Simulation summary

When MnSeO4 [R-3] is calculated with r2SCAN+U+rVV10, the shear modulus of elasticity is 28 GPa and the Young's modulus E is 72 GPa.
We ran r2SCAN+rVV10 on the (0001) surface plane of CsHf2PTe2 [P-3m1] and found that its specific surface energy is 0.43 J m⁻².
When CsHfTa2Mo6Si18N36 [P-6m2] is calculated with a learned potential, on a structure that the potential relaxed and DFT didn't, the volume of the MLFF-optimized structure without DFT optimization is 13.20 A^3/atom, the energy of formation ΔEf from a machine-learned interatomic potential at the geometry optimized with that potential rather than DFT is -1.056 eV per atom and the MLIP energy above competing phases (MLIP-relaxed structure, no DFT relaxation) is 41 meV/atom.
We ran DD-r2SCANH with spin-orbit coupling on HgAl2O4 [Fd-3m] and found that its computed energy gap is 3.85 eV.
When CsRb3MgI6 [R-3c] is calculated with r2SCAN+rVV10, the mean atomic volume is 44.4 A^3/atom.
We ran r2SCAN+rVV10 on the (010) surface of PdSiSe [Pca21] and found that its IP is 5.73 eV.
When the (0001) surface plane of ZnAl4 [R-3m] (another termination) is calculated with DFT (r2SCAN), the specific surface energy is 0.92 J m⁻².
We ran DFT (r2SCAN) on MgPtGa [F-43m] and found that its E_form is -0.69 eV per atom.